Relaxed structures from a DFT study of these cases:
- a 2-atom Nb cluster on TiN(111), with a full layer of F in the places of the next N
- a single Nb adatom on TiN(111), with a full layer of F in the places of the next N
- a 3-atom Nb cluster on TiN(111), with a full layer of F in the places of the next N

They can include metastable forms and reference structures, such as a clean host or a free molecule. Learned potentials proposed many of the starting structures, and made any amorphous part.

A slab (F12N36NbO12Ti48, net moment 0.6 μB), relaxed in r2SCAN+rVV10 with the first 48 atoms held:
109
Lattice="10.3475 0 0 -5.1737 8.9612 0 0 0 27.9" pbc="T T F"
O 1.725 0 2
O 6.898 0 2
O -0.862 1.494 2
O 4.311 1.494 2
O 1.725 2.987 2
O 6.898 2.987 2
O -0.862 4.481 2
O 4.311 4.481 2
O -3.449 5.974 2
O 1.725 5.974 2
O -0.862 7.468 2
O 4.311 7.468 2
Ti 3.449 0 2.95
Ti 8.623 0 2.95
Ti 0.862 1.494 2.95
Ti 6.036 1.494 2.95
Ti -1.725 2.987 2.95
Ti 3.449 2.987 2.95
Ti 0.862 4.481 2.95
Ti 6.036 4.481 2.95
Ti -1.725 5.974 2.95
Ti 3.449 5.974 2.95
Ti -4.312 7.468 2.95
Ti 0.862 7.468 2.95
N 0 0 4.17
N 5.174 0 4.17
N 2.587 1.494 4.17
N 7.761 1.494 4.17
N 0 2.987 4.17
N 5.174 2.987 4.17
N -2.587 4.481 4.17
N 2.587 4.481 4.17
N 0 5.974 4.17
N 5.174 5.974 4.17
N -2.587 7.468 4.17
N 2.587 7.468 4.17
Ti 1.725 0 5.389
Ti 6.898 0 5.389
Ti -0.862 1.494 5.389
Ti 4.311 1.494 5.389
Ti 1.725 2.987 5.389
Ti 6.898 2.987 5.389
Ti -0.862 4.481 5.389
Ti 4.311 4.481 5.389
Ti -3.449 5.974 5.389
Ti 1.725 5.974 5.389
Ti -0.862 7.468 5.389
Ti 4.311 7.468 5.389
N 3.459 0.002 6.63
N 8.628 0.005 6.62
N 0.876 1.511 6.622
N 6.034 1.481 6.629
N -1.723 2.986 6.62
N 3.453 2.977 6.624
N 0.863 4.487 6.626
N 6.017 4.472 6.613
N -1.734 5.976 6.62
N 3.446 5.974 6.619
N 0.864 7.457 6.616
N 6.028 7.476 6.61
Ti 7.728 4.471 7.841
Ti 5.192 5.985 7.845
Ti 0.018 0.028 7.854
Ti 2.608 1.495 7.896
Ti 7.768 1.497 7.87
Ti -0.005 2.992 7.857
Ti 5.167 2.963 7.88
Ti 2.593 4.453 7.852
Ti -0.028 5.989 7.854
Ti -2.61 7.476 7.853
Ti 2.57 7.491 7.856
Ti 0.02 8.924 7.877
N 1.717 5.986 9.013
N 6.877 5.973 9.032
N 1.727 0.019 9.061
N 4.293 1.528 9.142
N 9.478 1.477 9.078
N 1.743 3.006 9.123
N 6.893 2.976 9.065
N 4.306 4.447 9.084
N -0.877 4.486 9.071
N -0.8 7.455 9.128
N 4.338 7.496 9.054
N 1.709 8.916 9.1
Ti 8.621 2.982 10.14
Ti 6.041 4.477 10.146
Ti -1.781 5.98 10.125
Ti 3.449 5.972 10.123
Ti -4.28 7.484 10.146
Ti -1.723 8.936 10.142
Ti 0.856 1.501 10.161
Ti 6.057 1.466 10.153
Ti 0.929 4.551 10.233
Ti 3.43 8.929 10.185
Ti 3.354 3.172 10.471
Ti 1.065 7.38 10.459
F 5.136 0.026 11.38
F 2.562 1.405 11.4
F 7.786 1.49 11.418
F -0.061 2.97 11.383
F 5.296 2.96 11.384
F 7.751 4.462 11.384
F -0.253 5.882 11.431
F 5.302 6.005 11.378
F -2.596 7.471 11.416
F 5.166 8.948 11.403
Nb 2.339 5.369 12.316
F 1.486 7.186 12.531
F 3.217 3.619 12.575

A slab (F12N36NbO12Ti48, net moment 0.1 μB), relaxed in r2SCAN+rVV10 with the first 48 atoms held:
109
Lattice="10.3475 0 0 -5.1737 8.9612 0 0 0 27.9" pbc="T T F"
O 1.725 0 2
O 6.898 0 2
O -0.862 1.494 2
O 4.311 1.494 2
O 1.725 2.987 2
O 6.898 2.987 2
O -0.862 4.481 2
O 4.311 4.481 2
O -3.449 5.974 2
O 1.725 5.974 2
O -0.862 7.468 2
O 4.311 7.468 2
Ti 3.449 0 2.95
Ti 8.623 0 2.95
Ti 0.862 1.494 2.95
Ti 6.036 1.494 2.95
Ti -1.725 2.987 2.95
Ti 3.449 2.987 2.95
Ti 0.862 4.481 2.95
Ti 6.036 4.481 2.95
Ti -1.725 5.974 2.95
Ti 3.449 5.974 2.95
Ti -4.312 7.468 2.95
Ti 0.862 7.468 2.95
N 0 0 4.17
N 5.174 0 4.17
N 2.587 1.494 4.17
N 7.761 1.494 4.17
N 0 2.987 4.17
N 5.174 2.987 4.17
N -2.587 4.481 4.17
N 2.587 4.481 4.17
N 0 5.974 4.17
N 5.174 5.974 4.17
N -2.587 7.468 4.17
N 2.587 7.468 4.17
Ti 1.725 0 5.389
Ti 6.898 0 5.389
Ti -0.862 1.494 5.389
Ti 4.311 1.494 5.389
Ti 1.725 2.987 5.389
Ti 6.898 2.987 5.389
Ti -0.862 4.481 5.389
Ti 4.311 4.481 5.389
Ti -3.449 5.974 5.389
Ti 1.725 5.974 5.389
Ti -0.862 7.468 5.389
Ti 4.311 7.468 5.389
N 3.459 0.001 6.631
N 8.628 0.005 6.621
N 0.876 1.511 6.622
N 6.033 1.481 6.63
N -1.723 2.986 6.62
N 3.453 2.976 6.625
N 0.863 4.486 6.626
N 6.017 4.471 6.614
N -1.735 5.975 6.621
N 3.447 5.974 6.619
N 0.864 7.457 6.616
N 6.028 7.475 6.611
Ti 7.726 4.47 7.842
Ti 5.191 5.985 7.845
Ti 0.019 0.027 7.856
Ti 2.607 1.495 7.894
Ti 7.766 1.497 7.869
Ti -0.004 2.992 7.857
Ti 5.168 2.963 7.881
Ti 2.591 4.454 7.853
Ti -0.027 5.988 7.853
Ti -2.61 7.476 7.855
Ti 2.571 7.49 7.855
Ti 0.021 8.923 7.879
N 1.717 5.986 9.012
N 6.878 5.973 9.032
N 1.727 0.02 9.061
N 4.294 1.527 9.142
N 9.479 1.477 9.078
N 1.743 3.005 9.121
N 6.891 2.975 9.065
N 4.305 4.447 9.085
N -0.878 4.485 9.07
N -0.8 7.454 9.129
N 4.338 7.496 9.054
N 1.71 8.916 9.099
Ti 8.618 2.981 10.139
Ti 6.042 4.478 10.146
Ti -1.78 5.978 10.126
Ti 3.447 5.972 10.124
Ti -4.28 7.484 10.146
Ti -1.725 8.936 10.143
Ti 0.859 1.501 10.161
Ti 6.058 1.467 10.155
Ti 0.928 4.549 10.231
Ti 3.429 8.93 10.185
Ti 3.352 3.17 10.469
Ti 1.063 7.38 10.454
F 5.137 0.026 11.379
F 2.562 1.405 11.401
F 7.785 1.489 11.419
F -0.063 2.969 11.381
F 5.294 2.961 11.384
F 7.751 4.46 11.385
F -0.251 5.877 11.435
F 5.298 6.006 11.376
F -2.597 7.469 11.416
F 5.165 8.948 11.403
Nb 2.328 5.362 12.315
F 1.483 7.186 12.53
F 3.217 3.619 12.577

A slab (F12N36NbO12Ti48, net moment 0.9 μB), relaxed in RPBE with the first 48 atoms held:
109
Lattice="10.3475 0 0 -5.1737 8.9612 0 0 0 27.9" pbc="T T F"
O 1.725 0 2
O 6.898 0 2
O -0.862 1.494 2
O 4.311 1.494 2
O 1.725 2.987 2
O 6.898 2.987 2
O -0.862 4.481 2
O 4.311 4.481 2
O -3.449 5.974 2
O 1.725 5.974 2
O -0.862 7.468 2
O 4.311 7.468 2
Ti 3.449 0 2.95
Ti 8.623 0 2.95
Ti 0.862 1.494 2.95
Ti 6.036 1.494 2.95
Ti -1.725 2.987 2.95
Ti 3.449 2.987 2.95
Ti 0.862 4.481 2.95
Ti 6.036 4.481 2.95
Ti -1.725 5.974 2.95
Ti 3.449 5.974 2.95
Ti -4.312 7.468 2.95
Ti 0.862 7.468 2.95
N 0 0 4.17
N 5.174 0 4.17
N 2.587 1.494 4.17
N 7.761 1.494 4.17
N 0 2.987 4.17
N 5.174 2.987 4.17
N -2.587 4.481 4.17
N 2.587 4.481 4.17
N 0 5.974 4.17
N 5.174 5.974 4.17
N -2.587 7.468 4.17
N 2.587 7.468 4.17
Ti 1.725 0 5.389
Ti 6.898 0 5.389
Ti -0.862 1.494 5.389
Ti 4.311 1.494 5.389
Ti 1.725 2.987 5.389
Ti 6.898 2.987 5.389
Ti -0.862 4.481 5.389
Ti 4.311 4.481 5.389
Ti -3.449 5.974 5.389
Ti 1.725 5.974 5.389
Ti -0.862 7.468 5.389
Ti 4.311 7.468 5.389
N 3.454 0 6.661
N 8.626 0.004 6.659
N 0.866 1.502 6.655
N 6.035 1.484 6.659
N 3.452 2.983 6.659
N 8.623 2.985 6.659
N 0.86 4.485 6.658
N 6.027 4.479 6.654
N -1.732 5.975 6.66
N 3.451 5.976 6.654
N 0.861 7.464 6.66
N 6.031 7.47 6.654
Ti 0.011 0.014 7.916
Ti 2.592 1.494 7.927
Ti 7.759 1.492 7.923
Ti -0.002 2.993 7.92
Ti 5.178 2.973 7.923
Ti 2.589 4.47 7.904
Ti 7.738 4.477 7.912
Ti -0.02 5.978 7.905
Ti 5.182 5.979 7.92
Ti -2.598 7.47 7.916
Ti 2.582 7.477 7.915
Ti 0.005 8.947 7.936
N 1.721 0.006 9.142
N 1.716 5.981 9.092
N 6.895 5.976 9.146
N 4.305 1.509 9.172
N 9.478 1.475 9.167
N 1.719 2.997 9.158
N 6.894 2.983 9.15
N -0.862 4.485 9.161
N 4.311 4.482 9.161
N -0.817 7.46 9.213
N 4.319 7.473 9.152
N 1.716 8.945 9.174
Ti 3.434 0.008 10.253
Ti 0.872 1.497 10.268
Ti 6.038 1.495 10.266
Ti 3.416 3.03 10.315
Ti 8.62 2.986 10.252
Ti 0.934 4.519 10.307
Ti 6.037 4.477 10.264
Ti -1.745 5.962 10.254
Ti 3.401 5.972 10.293
Ti -4.308 7.477 10.26
Ti 3.434 8.931 10.29
Ti 0.993 7.431 10.415
F 5.121 0.044 11.526
F -0.046 2.957 11.544
F 5.267 5.994 11.531
F 2.588 1.49 11.586
F 7.769 1.472 11.573
F 5.174 2.983 11.563
F 7.758 4.465 11.567
F -2.583 7.47 11.562
F 5.157 8.957 11.573
F -0.091 5.873 11.677
Nb 2.172 5.568 12.615
F 1.557 7.414 12.865
F 3.438 4.593 13.628

A slab (F12N36NbO12Ti48), relaxed in PBEsol with the first 48 atoms held:
109
Lattice="10.3475 0 0 -5.1737 8.9612 0 0 0 27.9" pbc="T T F"
O 1.725 0 2
O 6.898 0 2
O -0.862 1.494 2
O 4.311 1.494 2
O 1.725 2.987 2
O 6.898 2.987 2
O -0.862 4.481 2
O 4.311 4.481 2
O -3.449 5.974 2
O 1.725 5.974 2
O -0.862 7.468 2
O 4.311 7.468 2
Ti 3.449 0 2.95
Ti 8.623 0 2.95
Ti 0.862 1.494 2.95
Ti 6.036 1.494 2.95
Ti -1.725 2.987 2.95
Ti 3.449 2.987 2.95
Ti 0.862 4.481 2.95
Ti 6.036 4.481 2.95
Ti -1.725 5.974 2.95
Ti 3.449 5.974 2.95
Ti -4.312 7.468 2.95
Ti 0.862 7.468 2.95
N 0 0 4.17
N 5.174 0 4.17
N 2.587 1.494 4.17
N 7.761 1.494 4.17
N 0 2.987 4.17
N 5.174 2.987 4.17
N -2.587 4.481 4.17
N 2.587 4.481 4.17
N 0 5.974 4.17
N 5.174 5.974 4.17
N -2.587 7.468 4.17
N 2.587 7.468 4.17
Ti 1.725 0 5.389
Ti 6.898 0 5.389
Ti -0.862 1.494 5.389
Ti 4.311 1.494 5.389
Ti 1.725 2.987 5.389
Ti 6.898 2.987 5.389
Ti -0.862 4.481 5.389
Ti 4.311 4.481 5.389
Ti -3.449 5.974 5.389
Ti 1.725 5.974 5.389
Ti -0.862 7.468 5.389
Ti 4.311 7.468 5.389
N 3.459 0.004 6.619
N 8.629 0.006 6.607
N 0.877 1.511 6.608
N 6.033 1.483 6.616
N -1.723 2.983 6.61
N 3.453 2.978 6.613
N 0.86 4.485 6.611
N 6.017 4.471 6.599
N -1.735 5.976 6.608
N 3.447 5.976 6.603
N -4.316 7.474 6.6
N 0.862 7.46 6.606
Ti 0.019 0.025 7.83
Ti 7.762 1.488 7.849
Ti 0.001 2.992 7.838
Ti 2.586 4.462 7.826
Ti 7.727 4.471 7.815
Ti -0.028 5.988 7.827
Ti 5.187 5.981 7.821
Ti -2.604 7.477 7.832
Ti 2.572 7.494 7.828
Ti 2.606 1.501 7.873
Ti 5.166 2.966 7.86
Ti 0.019 8.93 7.858
N 1.728 0.018 9.032
N 9.483 1.481 9.044
N 6.89 2.977 9.036
N -0.884 4.482 9.035
N 1.721 5.989 8.966
N 6.878 5.974 9.005
N 4.335 7.5 9.022
N 4.291 1.532 9.114
N 1.744 3.012 9.099
N 4.301 4.442 9.054
N -0.798 7.455 9.1
N 1.712 8.911 9.08
Ti 0.859 1.499 10.123
Ti 6.055 1.467 10.116
Ti 8.618 2.979 10.098
Ti 6.039 4.48 10.108
Ti -1.772 5.971 10.085
Ti 3.457 5.972 10.06
Ti -4.291 7.483 10.105
Ti -1.725 8.94 10.104
Ti 3.447 8.951 10.13
Ti 0.909 4.556 10.183
Ti 3.362 3.161 10.393
Ti 1.023 7.369 10.363
F 5.136 0.027 11.342
F -0.072 2.958 11.34
F 5.296 2.96 11.346
F 7.75 4.458 11.343
F 5.311 6.002 11.341
F 2.564 1.412 11.363
F 7.78 1.481 11.379
F -0.263 5.878 11.413
F -2.602 7.47 11.366
F 5.169 8.951 11.368
Nb 2.328 5.368 12.203
F 1.505 7.19 12.422
F 3.219 3.644 12.494

A slab (F12N36Nb2O12Ti48), relaxed in r2SCAN+rVV10 with the first 48 atoms held:
110
Lattice="10.3475 0 0 -5.1737 8.9612 0 0 0 27.9" pbc="T T F"
O 1.725 0 2
O 6.898 0 2
O -0.862 1.494 2
O 4.311 1.494 2
O 1.725 2.987 2
O 6.898 2.987 2
O -0.862 4.481 2
O 4.311 4.481 2
O -3.449 5.974 2
O 1.725 5.974 2
O -0.862 7.468 2
O 4.311 7.468 2
Ti 3.449 0 2.95
Ti 8.623 0 2.95
Ti 0.862 1.494 2.95
Ti 6.036 1.494 2.95
Ti -1.725 2.987 2.95
Ti 3.449 2.987 2.95
Ti 0.862 4.481 2.95
Ti 6.036 4.481 2.95
Ti -1.725 5.974 2.95
Ti 3.449 5.974 2.95
Ti -4.312 7.468 2.95
Ti 0.862 7.468 2.95
N 0 0 4.17
N 5.174 0 4.17
N 2.587 1.494 4.17
N 7.761 1.494 4.17
N 0 2.987 4.17
N 5.174 2.987 4.17
N -2.587 4.481 4.17
N 2.587 4.481 4.17
N 0 5.974 4.17
N 5.174 5.974 4.17
N -2.587 7.468 4.17
N 2.587 7.468 4.17
Ti 1.725 0 5.389
Ti 6.898 0 5.389
Ti -0.862 1.494 5.389
Ti 4.311 1.494 5.389
Ti 1.725 2.987 5.389
Ti 6.898 2.987 5.389
Ti -0.862 4.481 5.389
Ti 4.311 4.481 5.389
Ti -3.449 5.974 5.389
Ti 1.725 5.974 5.389
Ti -0.862 7.468 5.389
Ti 4.311 7.468 5.389
N 3.451 0 6.633
N 0.867 1.5 6.626
N 6.041 1.474 6.621
N 3.457 2.989 6.614
N 8.619 2.986 6.625
N 0.855 4.487 6.619
N 6.027 4.48 6.614
N -1.742 5.979 6.629
N 3.449 5.979 6.615
N -4.315 7.48 6.618
N 0.861 7.461 6.625
N 3.463 8.953 6.624
Ti 7.774 1.472 7.846
Ti 5.187 2.948 7.844
Ti 2.571 4.454 7.838
Ti 0.028 0.016 7.893
Ti 2.603 1.516 7.861
Ti -0.008 2.999 7.867
Ti 7.738 4.469 7.854
Ti -0.033 5.982 7.852
Ti 5.196 5.999 7.856
Ti -2.612 7.483 7.881
Ti 2.571 7.486 7.862
Ti 0.003 8.937 7.886
N 4.322 4.46 9.003
N 1.702 5.987 9.013
N 4.308 1.532 9.105
N 9.474 1.461 9.1
N 1.727 3.008 9.056
N 6.896 2.97 9.068
N -0.854 4.485 9.087
N -3.468 6.005 9.07
N -0.811 7.461 9.141
N 4.345 7.481 9.082
N -3.479 8.922 9.134
N 1.714 8.937 9.091
Ti 3.444 0.029 10.135
Ti 8.615 2.981 10.134
Ti 3.456 5.941 10.116
Ti -1.764 5.959 10.142
Ti 0.9 1.537 10.16
Ti 6.061 1.476 10.163
Ti 3.401 3.093 10.243
Ti 0.968 4.516 10.235
Ti 5.992 4.53 10.155
Ti 3.425 8.898 10.221
Ti 5.945 7.339 10.421
Ti 1.041 7.418 10.392
F -0.035 0.137 11.387
F 5.114 0.061 11.37
F 2.609 1.498 11.429
F 7.773 1.495 11.425
F -0.053 2.987 11.383
F 7.775 4.424 11.405
F -0.158 5.883 11.429
F -2.464 7.503 11.379
F 5.209 2.964 11.473
Nb 4.778 5.323 12.42
F 1.56 7.417 12.414
Nb 2.382 5.553 12.486
F 5.792 7.006 12.561
F 3.449 4.022 13.452

A slab (F12N36Nb2O12Ti48), relaxed in RPBE with the first 48 atoms held:
110
Lattice="10.3475 0 0 -5.1737 8.9612 0 0 0 27.9" pbc="T T F"
O 1.725 0 2
O 6.898 0 2
O -0.862 1.494 2
O 4.311 1.494 2
O 1.725 2.987 2
O 6.898 2.987 2
O -0.862 4.481 2
O 4.311 4.481 2
O -3.449 5.974 2
O 1.725 5.974 2
O -0.862 7.468 2
O 4.311 7.468 2
Ti 3.449 0 2.95
Ti 8.623 0 2.95
Ti 0.862 1.494 2.95
Ti 6.036 1.494 2.95
Ti -1.725 2.987 2.95
Ti 3.449 2.987 2.95
Ti 0.862 4.481 2.95
Ti 6.036 4.481 2.95
Ti -1.725 5.974 2.95
Ti 3.449 5.974 2.95
Ti -4.312 7.468 2.95
Ti 0.862 7.468 2.95
N 0 0 4.17
N 5.174 0 4.17
N 2.587 1.494 4.17
N 7.761 1.494 4.17
N 0 2.987 4.17
N 5.174 2.987 4.17
N -2.587 4.481 4.17
N 2.587 4.481 4.17
N 0 5.974 4.17
N 5.174 5.974 4.17
N -2.587 7.468 4.17
N 2.587 7.468 4.17
Ti 1.725 0 5.389
Ti 6.898 0 5.389
Ti -0.862 1.494 5.389
Ti 4.311 1.494 5.389
Ti 1.725 2.987 5.389
Ti 6.898 2.987 5.389
Ti -0.862 4.481 5.389
Ti 4.311 4.481 5.389
Ti -3.449 5.974 5.389
Ti 1.725 5.974 5.389
Ti -0.862 7.468 5.389
Ti 4.311 7.468 5.389
N 6.028 4.477 6.645
N -4.314 7.477 6.648
N 3.455 0.001 6.667
N 0.867 1.5 6.658
N 6.037 1.478 6.66
N 3.453 2.986 6.657
N 8.622 2.984 6.66
N 0.857 4.487 6.659
N -1.734 5.976 6.663
N 3.445 5.978 6.65
N 0.859 7.464 6.663
N 3.457 8.958 6.659
Ti 0.017 0.015 7.929
Ti 2.597 1.502 7.922
Ti 7.768 1.48 7.908
Ti -0.003 2.992 7.917
Ti 5.186 2.959 7.902
Ti 2.576 4.465 7.903
Ti 7.736 4.47 7.912
Ti -0.025 5.983 7.913
Ti 5.185 5.987 7.899
Ti -2.605 7.476 7.915
Ti 2.573 7.482 7.924
Ti 0.004 8.941 7.95
N 6.899 2.967 9.145
N 4.322 4.468 9.102
N -3.457 5.987 9.108
N 1.72 5.988 9.104
N 4.323 7.476 9.136
N 4.306 1.52 9.193
N 9.478 1.464 9.182
N 1.722 3.012 9.153
N -0.861 4.488 9.172
N -0.816 7.461 9.233
N -3.468 8.946 9.17
N 1.713 8.939 9.196
Ti 8.616 2.985 10.244
Ti 6.029 4.525 10.235
Ti 3.471 5.946 10.248
Ti 3.422 0.016 10.255
Ti 0.897 1.52 10.267
Ti 6.058 1.488 10.267
Ti 3.405 3.079 10.331
Ti 0.955 4.539 10.33
Ti -1.778 5.969 10.253
Ti 6.005 7.414 10.318
Ti 3.444 8.905 10.31
Ti 1.022 7.403 10.489
F 5.102 0.081 11.53
F -0.044 2.97 11.542
F 0.009 0.034 11.554
F 2.596 1.507 11.589
F 7.769 1.477 11.584
F 7.771 4.422 11.569
F -0.204 5.883 11.609
F -2.587 7.492 11.572
F 5.199 3.078 11.692
Nb 2.36 5.514 12.646
F 1.615 7.415 12.587
Nb 4.779 5.252 12.716
F 3.363 3.949 13.66
F 5.521 6.735 13.655

A slab (F12N36Nb2O12Ti48), relaxed in PBEsol with the first 48 atoms held:
110
Lattice="10.3475 0 0 -5.1737 8.9612 0 0 0 27.9" pbc="T T F"
O 1.725 0 2
O 6.898 0 2
O -0.862 1.494 2
O 4.311 1.494 2
O 1.725 2.987 2
O 6.898 2.987 2
O -0.862 4.481 2
O 4.311 4.481 2
O -3.449 5.974 2
O 1.725 5.974 2
O -0.862 7.468 2
O 4.311 7.468 2
Ti 3.449 0 2.95
Ti 8.623 0 2.95
Ti 0.862 1.494 2.95
Ti 6.036 1.494 2.95
Ti -1.725 2.987 2.95
Ti 3.449 2.987 2.95
Ti 0.862 4.481 2.95
Ti 6.036 4.481 2.95
Ti -1.725 5.974 2.95
Ti 3.449 5.974 2.95
Ti -4.312 7.468 2.95
Ti 0.862 7.468 2.95
N 0 0 4.17
N 5.174 0 4.17
N 2.587 1.494 4.17
N 7.761 1.494 4.17
N 0 2.987 4.17
N 5.174 2.987 4.17
N -2.587 4.481 4.17
N 2.587 4.481 4.17
N 0 5.974 4.17
N 5.174 5.974 4.17
N -2.587 7.468 4.17
N 2.587 7.468 4.17
Ti 1.725 0 5.389
Ti 6.898 0 5.389
Ti -0.862 1.494 5.389
Ti 4.311 1.494 5.389
Ti 1.725 2.987 5.389
Ti 6.898 2.987 5.389
Ti -0.862 4.481 5.389
Ti 4.311 4.481 5.389
Ti -3.449 5.974 5.389
Ti 1.725 5.974 5.389
Ti -0.862 7.468 5.389
Ti 4.311 7.468 5.389
N 0.867 1.498 6.613
N 6.04 1.476 6.607
N 3.452 2.986 6.604
N 8.619 2.985 6.612
N 0.853 4.484 6.608
N 6.029 4.481 6.601
N -1.738 5.981 6.617
N 3.449 5.979 6.601
N -4.311 7.479 6.608
N 0.861 7.466 6.616
N -1.721 8.96 6.621
N 3.461 8.956 6.613
Ti 2.598 1.507 7.841
Ti 7.766 1.473 7.83
Ti -0.005 2.992 7.844
Ti 5.181 2.956 7.819
Ti 2.57 4.463 7.815
Ti 7.744 4.474 7.833
Ti -0.02 5.981 7.83
Ti 5.192 5.999 7.831
Ti 2.576 7.483 7.841
Ti 0.026 0.009 7.865
Ti -2.606 7.481 7.861
Ti 0.007 8.946 7.87
N 1.727 3.012 9.035
N 6.898 2.966 9.03
N 4.321 4.462 8.973
N 1.713 5.985 8.979
N 6.879 6.004 9.039
N 4.309 1.528 9.065
N 9.479 1.466 9.065
N -0.855 4.487 9.053
N -0.81 7.463 9.115
N 4.34 7.48 9.053
N -3.481 8.919 9.104
N 1.715 8.94 9.081
Ti 3.442 0.035 10.106
Ti 0.898 1.53 10.12
Ti 6.048 1.489 10.125
Ti 8.616 2.989 10.099
Ti 6.018 4.51 10.086
Ti 3.465 5.934 10.061
Ti -1.762 5.959 10.109
Ti 3.418 3.061 10.171
Ti 0.936 4.527 10.174
Ti 3.451 8.934 10.153
Ti 1.004 7.405 10.312
Ti 5.958 7.364 10.343
F 5.114 0.073 11.34
F -0.045 2.983 11.347
F -2.472 7.502 11.348
F -0.035 0.134 11.36
F 2.6 1.507 11.394
F 7.763 1.495 11.381
F 7.775 4.432 11.371
F -0.166 5.885 11.412
F 5.19 3.024 11.473
Nb 4.754 5.295 12.349
F 1.607 7.427 12.311
Nb 2.384 5.555 12.419
F 5.754 6.973 12.498
F 3.408 4.049 13.427

A slab (F12N36Nb3O12Ti48), relaxed in r2SCAN+rVV10 with the first 48 atoms held:
111
Lattice="10.3475 0 0 -5.1737 8.9612 0 0 0 27.9" pbc="T T F"
O 1.725 0 2
O 6.898 0 2
O -0.862 1.494 2
O 4.311 1.494 2
O 1.725 2.987 2
O 6.898 2.987 2
O -0.862 4.481 2
O 4.311 4.481 2
O -3.449 5.974 2
O 1.725 5.974 2
O -0.862 7.468 2
O 4.311 7.468 2
Ti 3.449 0 2.95
Ti 8.623 0 2.95
Ti 0.862 1.494 2.95
Ti 6.036 1.494 2.95
Ti -1.725 2.987 2.95
Ti 3.449 2.987 2.95
Ti 0.862 4.481 2.95
Ti 6.036 4.481 2.95
Ti -1.725 5.974 2.95
Ti 3.449 5.974 2.95
Ti -4.312 7.468 2.95
Ti 0.862 7.468 2.95
N 0 0 4.17
N 5.174 0 4.17
N 2.587 1.494 4.17
N 7.761 1.494 4.17
N 0 2.987 4.17
N 5.174 2.987 4.17
N -2.587 4.481 4.17
N 2.587 4.481 4.17
N 0 5.974 4.17
N 5.174 5.974 4.17
N -2.587 7.468 4.17
N 2.587 7.468 4.17
Ti 1.725 0 5.389
Ti 6.898 0 5.389
Ti -0.862 1.494 5.389
Ti 4.311 1.494 5.389
Ti 1.725 2.987 5.389
Ti 6.898 2.987 5.389
Ti -0.862 4.481 5.389
Ti 4.311 4.481 5.389
Ti -3.449 5.974 5.389
Ti 1.725 5.974 5.389
Ti -0.862 7.468 5.389
Ti 4.311 7.468 5.389
N 0.873 1.503 6.623
N 6.039 1.478 6.629
N -1.727 2.991 6.623
N 3.462 2.987 6.618
N 0.859 4.494 6.617
N 6.026 4.476 6.622
N -1.742 5.978 6.629
N 3.453 5.975 6.614
N 0.859 7.462 6.622
N 6.029 7.471 6.624
N -1.724 8.958 6.634
N 3.46 8.955 6.618
Ti 7.782 1.477 7.845
Ti -0.001 3.006 7.844
Ti 2.588 4.461 7.843
Ti 0.027 0.026 7.862
Ti 2.61 1.506 7.864
Ti 5.187 2.957 7.866
Ti 7.736 4.474 7.861
Ti -0.043 5.988 7.852
Ti 5.196 5.975 7.87
Ti -2.609 7.476 7.878
Ti 2.576 7.479 7.862
Ti -0.001 8.932 7.886
N 4.311 4.479 9.034
N 1.715 5.979 9.012
N 4.319 7.475 9.039
N -0.843 1.505 9.068
N 4.309 1.514 9.112
N 1.746 2.983 9.059
N 6.888 2.981 9.091
N -0.874 4.499 9.092
N 6.881 5.979 9.1
N -0.828 7.457 9.139
N -3.466 8.939 9.114
N 1.716 8.932 9.085
Ti 8.619 2.978 10.13
Ti 0.945 4.494 10.15
Ti 3.443 0.003 10.156
Ti 0.881 1.523 10.154
Ti 6.063 1.46 10.163
Ti 3.445 3.088 10.246
Ti 5.946 4.54 10.243
Ti -1.777 5.985 10.166
Ti 3.435 5.968 10.184
Ti 3.437 8.916 10.159
Ti 5.922 7.389 10.296
Ti 1.032 7.405 10.356
F 0.048 0.121 11.432
F 2.602 1.507 11.414
F 7.797 1.539 11.407
F 5.216 2.857 11.442
F -0.039 2.99 11.396
F -2.56 4.433 11.397
F -2.568 7.505 11.41
F -0.03 8.949 11.404
F -0.074 5.883 11.571
Nb 1.879 5.292 12.455
Nb 3.104 7.489 12.581
Nb 4.778 5.531 12.663
F 3.386 4.187 13.389
F 6.259 6.449 13.396
F 2.877 8.478 14.208
